Calculated properties

Compound  Symmetry  Theory  Heat of formation [eV atom⁻¹]
monoclinic SrPb(CN2)Cl2  Cm, no. 8  DFT (r2SCAN)  -1.22
layered perovskite BaLa4Ti4O15  -  DFT (r2SCAN)  -3.59
monoclinic Ag3PuF8  C2/m, no. 12  r2SCAN+U  -2.35
monoclinic Ce2Th3PuP6  C2/m, no. 12  DFT (r2SCAN)  -1.73
monoclinic Sr3PdAg3  C2/m, no. 12  DFT (r2SCAN)  -0.36
Sc4In3Ge  Pmm2  DFT (r2SCAN)  -0.53
tetragonal HgMn(SCN)4  I-4, no. 82  DFT (r2SCAN)  0.05
Zr6CrSn2  P-62m  DFT (r2SCAN)  -0.33
monoclinic CsLiCdF4  P21/m, no. 11  DFT (r2SCAN)  -2.78
orthorhombic NiGe2P3  Imm2, no. 44  DFT (r2SCAN)  -0.20
V2Br5Cl  P1  r2SCAN+U+rVV10  -1.08
hexagonal La3S5  P63/mcm, no. 193  DFT (r2SCAN)  -2.31